Calculated properties

Task: estimate the GGA-PBEsol result for BaBeAsH (P3m1).
Answer: stiffness matrix element C33 98.14 GPa, stiffness matrix element C44 50.93 GPa, ν_VRH 0.197, longitudinal wave velocity of the polycrystalline aggregate 4.794 km s⁻¹, transverse elastic wave velocity in the polycrystal 2.944 km s⁻¹ and Debye temperature ΘD from the average sound velocity 370.1 K

Q: What does rVV10 give for CaGe2Br6 (R-3m)?
A: The stiffness matrix element C33 is 25.26 GPa, the stiffness matrix element C44 is 7.32 GPa and the ν_VRH is 0.290.

Q: What does HSE give for ZrVNbN₃ (P3m1)?
A: The stiffness matrix element C33 is 472.4 GPa, the stiffness matrix element C44 is 202.0 GPa, the ν_VRH is 0.306, the longitudinal wave velocity of the polycrystalline aggregate is 8.130 km s⁻¹, the transverse elastic wave velocity in the polycrystal is 4.301 km s⁻¹ and the Debye temperature ΘD from the average sound velocity is 658.9 K.

Task: estimate the HSE result for ZrMoN (P4/nmm).
Answer: stiffness matrix element C33 462.0 GPa, stiffness matrix element C44 125.9 GPa, ν_VRH 0.258, longitudinal wave velocity of the polycrystalline aggregate 7.524 km s⁻¹, transverse elastic wave velocity in the polycrystal 4.295 km s⁻¹ and Debye temperature ΘD from the average sound velocity 600.5 K

Q: What does GGA-PBEsol give for Mo2ZrCN2 (P3m1)?
A: The stiffness matrix element C33 is 428.0 GPa, the stiffness matrix element C44 is 114.4 GPa, the ν_VRH is 0.334, the longitudinal wave velocity of the polycrystalline aggregate is 7.413 km s⁻¹, the transverse elastic wave velocity in the polycrystal is 3.702 km s⁻¹ and the Debye temperature ΘD from the average sound velocity is 562.1 K.

Task: estimate the GGA-PBEsol result for In2GaNAs2 (P3m1).
Answer: stiffness matrix element C33 150.0 GPa, stiffness matrix element C44 25.31 GPa, ν_VRH 0.319, calculated Vickers hardness (empirical relation) 4.546 GPa, longitudinal wave velocity of the polycrystalline aggregate 4.382 km s⁻¹ and transverse elastic wave velocity in the polycrystal 2.259 km s⁻¹

Task: estimate the BEEF-vdW result for LiSr2AgAs2 (P-6m2).
Answer: stiffness matrix element C33 59.47 GPa, stiffness matrix element C44 27.44 GPa, ν_VRH 0.210, longitudinal wave velocity of the polycrystalline aggregate 4.108 km s⁻¹, transverse elastic wave velocity in the polycrystal 2.488 km s⁻¹ and Debye temperature ΘD from the average sound velocity 279.0 K

Q: What does GGA-PBEsol give for Zn₂AlBiO₆ (R3)?
A: The stiffness matrix element C33 is 251.6 GPa, the stiffness matrix element C44 is 69.75 GPa, the ν_VRH is 0.311, the longitudinal wave velocity of the polycrystalline aggregate is 6.270 km s⁻¹, the transverse elastic wave velocity in the polycrystal is 3.286 km s⁻¹ and the Debye temperature ΘD from the average sound velocity is 496.5 K.